Computed values

ReK2I3Cl3 [Fmm2] by RPBE (remark: doubtful: it includes the strain energy of another functional's geometry) => ΔH_mix relative to K2ReI6 (Fm-3m) and K2ReCl6 (Fm-3m) 18.10 meV/atom